| Crystal | System | Functional | Result |
|---|---|---|---|
| initially bare Si(100), with buckled dimers (p(2×2)), then modified (added HBr: 0.8 per nm²) | recoil ejection of H from the surface, kick along the outward normal to the H atom, which has 1 H-Si bond to the surface and lies 0.63 Å below the highest atom, 1.18 nm² cell at 0 K, one trajectory after a recoil of 3.687 eV | r2SCAN molecular dynamics | force pulling the H back (at 2.14 fs) 2.94 eV/Å; force pulling the H back (at 4.96 fs) 2.41 eV/Å; force pulling the H back (at 9.22 fs) 0.78 eV/Å; force pulling the H back (at 15.28 fs) 0.31 eV/Å |
| HF-modified H:Si₀.₅Ge₀.₅(100)-(2×1) (1.6 added HF/nm², originally one H per dimer atom) | recoil ejection of H from the surface, 1.22 nm² slab at 0 K, outermost H with 1 bond to substrate Ge, launched at 3.326 eV along the outward normal, single run | r2SCAN molecular dynamics | force pulling the H back (at 2.26 fs) 2.66 eV/Å; force pulling the H back (at 5.24 fs) 2.17 eV/Å; force pulling the H back (at 9.7 fs) 0.70 eV/Å; force pulling the H back (at 16.01 fs) 0.29 eV/Å |